{"compound": "Rh-substituting Mg at the [001] symmetric tilt Σ5 (310) grain boundary in CsCl-type RhAl", "system": "Rh substitutional site, 2.1 Å off the boundary plane, 1 solute/0.84 nm²", "method": "r2SCAN", "remark": "not checked against measurements", "segregation energy from a substitutional site in bulk RhAl (negative if bound) [eV]": -0.70}